crystal; symmetry; case; method; remark; result; experiment
quaternary Heusler CoFeCrGe; #216; -; PBEsol; -; bulk modulus K 242 GPa; -
triclinic C11H20N2O3; #1; under 4 GPa; r2SCAN+D3(BJ); doubtful; reciprocal of the direction-averaged inverse hole effective mass 3.397 m_0; -
VIrSi; P-62m; -; MACE-MPA-0 (machine-learned potential); -; V/N 13.7 Å³/atom; -
tetragonal barium lutetium selenide Ba3Lu2Se6; #139; -; r2SCAN; -; "reciprocal of the direction-averaged inverse hole effective mass 0.564 m_0; median ħω of optical transitions 5.653 eV"; -
tetragonal Co-Ni-Al compound CoNi5Al2; #139; -; HSE06; doubtful; E_f -0.43 eV/atom; -
trigonal SnTi2SSe5; #156; -; rev-vdW-DF2; -; E_f -0.89 eV/atom; -
corundum-type In2S3; -; +0.75% [0001] uniaxial strain; r2SCANh; -; computed minimum direct energy gap 1.823 eV; unstrained In2S3 (β, I41/amd): smallest direct gap = 2.03 eV (300 K, optical)
hexagonal titanium niobium ruthenium nitride Ti2NbRuN4; #187; -; WC; -; density of states within about 0.2 eV of the Fermi energy 0.491 states/eV per atom; -
tetragonal CdTl2SiS4; #121; -; MACE-MPA-0 (machine-learned potential); -; E_f -0.58 eV/atom; -
tetragonal CuSrSF; #129; -; PET-MAD-S 1.6+D3(BJ) (machine-learned potential); -; E_f -2.38 eV/atom; -
tetragonal potassium iron phosphide KFeP; #129; under 1.5 GPa; r2SCAN; -; V/N 22.9 Å³/atom; -
orthorhombic aluminum gallium nitride Al5Ga3N8; #21; -0.75% [100] uniaxial strain; r2SCAN; doubtful; reciprocal of the direction-averaged inverse hole effective mass 0.579 m_0; -
monoclinic SnHfGe2O8; #12; -; r2SCAN; -; "aggregate shear-wave velocity V_S 4.075 km/s; elastic Debye temperature θ_D 611.4 K"; -
rhombohedral potassium yttrium nickel oxide KYNi6O8; #148; -; r2SCAN; -; magnetization M 0.00 μB per atom; -
orthorhombic Sr-Li-Pt compound SrLi2Pt; #63; -; PET-OMat-S (machine-learned potential); -; E_f -0.48 eV/atom; -
monoclinic hafnium zirconium titanium oxide Hf2ZrTiO8; #12; ε_biax = +1% in the (001) plane; GAM; -; reciprocal of the direction-averaged inverse hole effective mass 2.307 m_0; -
tetragonal tin mercury zinc sulfide SnHgZn2S4; #121; -; WC; -; reciprocal of the direction-averaged inverse hole effective mass 1.282 m_0; -
TiCuAl2; P4/mmm; -; HSE06; doubtful: it includes the strain energy of another functional's geometry; E_f -0.37 eV/atom; -
monoclinic niobium arsenide NbAs2; #12; initial space group C2/m; r2SCAN; -; bulk modulus K 135 GPa; -
B1 BaO; -; -; AM05; -; V/N 21.1 Å³/atom; -
orthorhombic Ca-Y compound Ca3Y; #65; -; r2SCAN; -; "density of states within about 0.2 eV of the Fermi energy 1.677 states/eV per atom; average v_F 1.891 10⁵ m/s; relative energy vs. the P4/nmm polymorph 55.23 meV atom⁻¹"; -
tetragonal MgPbPF; #129; -; LDA; -; m_e* 1.10 m_0; -
tetragonal Eu4Sb2O; #139; ε_biax = +2.4% in the (001) plane; PBEsol; doubtful: the average over energy may be far from the value at the Fermi level itself, and can even change the other way; density of states within about 0.2 eV of the Fermi energy 1.040 states/eV per atom; -
cubic perovskite ZnCsF3; -; -; r2SCAN; -; V/N 15.0 Å³/atom; -